Calculated properties

With PBEsol on HSE06 geometries, we obtain for a Ni_{Ga} center in wurtzite GaN (charge 0, spin 3/2, about C3v symmetry, nucleus: Ga with 4 N at 1.94 to 1.96 Å, 3.17 Å from the atom with the most spin, mean of 3 alike, the higher in isotropic coupling's size of 2 such) (remark: the isotropic part lacks core polarization) an isotropic hf interaction constant a of ⁶⁹Ga of -1.40 MHz and a b(⁶⁹Ga) (axial hf term, A∥ = a + 2b) of 1.35 MHz.